DFT results

IGZO [P2/m], substitutional Ta impurity at the Ga site (Ta(Ga)), cation-ordered structure, lowest-energy configuration for each charge state by DFT (r2SCAN) (remark: not checked against measurements) => relaxation volume (charge +2, Fermi level at the valence band top) 12.8 Å³, relaxation volume (charge +2, Fermi level at the conduction band bottom) 19.1 Å³, slope of the formation energy with tensile biaxial strain in the (001) plane (charge +2, Fermi level at the valence band top) 91 meV/%, slope of the formation energy with tensile strain under uniaxial stress along [100] (charge +2, Fermi level at the valence band top) 14 meV/%